Simulation summary

compound  functional  remark  result
Cd2SeTe(001)–ZrIr2 interface  r2SCAN with HSE06 band edges  this method failed its lab check  Ec − EF at the interface 0.03 eV; EF − Ev at the interface 1.07 eV
TaRu(101)/Rb2P3(011) interface  r2SCAN+rVV10 with HSE06 band edges  this method failed a lab check: a barrier's change between two metals on one substrate  Ec − EF at the interface 1.12 eV; EF − Ev at the interface 0.23 eV
h-BN monolayer/TiN(100)  r2SCAN+rVV10 with HSE06 band edges  -  Ec − EF at the interface 1.308 eV; EF − Ev at the interface 4.313 eV
3C-SiC(110)–ZrB12 interface  r2SCAN with HSE06 band edges  this method failed its lab check  Ec − EF at the interface 0.46 eV; EF − Ev at the interface 1.77 eV
Si(100)–α-FeSi2 interface, with interfacial O  r2SCAN with HSE06 band edges  this method failed its lab check  Ec − EF at the interface 0.73 eV; EF − Ev at the interface 0.39 eV
TiO(20-1)/Cu2ZnGeS4(110) interface  r2SCAN+rVV10 with HSE06 band edges  this method failed a lab check: a barrier's change between two metals on one substrate  Ec − EF at the interface 0.56 eV; EF − Ev at the interface 1.10 eV
WN(10-10)/FeAs2(101) interface  r2SCAN+rVV10 with HSE06 band edges  this method failed a lab check: a barrier's change between two metals on one substrate  Ec − EF at the interface 0.46 eV; EF − Ev at the interface 0.87 eV
In(101) on CdF2(110) (fluorite type)  r2SCAN+rVV10 with HSE06 band edges  -  Ec − EF at the interface 0.23 eV